First-principles data

According to DD-PBE0 on HSE06 geometries, S on O's site next to Si on Hf's site in monoclinic HfO2 (P21/c) (charge +1, spin 1/2, on the O site with 4 Hf at a mean 2.20 Å, about C1 symmetry, nucleus: S with 1 Si at 2.18 Å, 1 O at 2.35 Å and 3 Hf at 2.57 to 2.76 Å, part of the defect and with the most spin) (remark: this charge is never the stable one; the sign means little, as η is near 1) has a quadrupole coupling eQVzz/h of ³³S of -25.8 MHz.
According to DD-PBE0 on HSE06 geometries, the point defect S_O in monoclinic zirconium(IV) oxide (charge -1, spin 1/2, on the O site with 3 Zr at a mean 2.09 Å, about C1 symmetry, nucleus: S with 4 Zr at 2.39 to 3.07 Å and 2 O at 2.69 to 2.72 Å, part of the defect, 2.42 Å from the atom with the most spin) has a quadrupole coupling eQVzz/h of ³³S of -7.30 MHz and a net spin on the atom (in its Voronoi cell) of 0.013 electrons.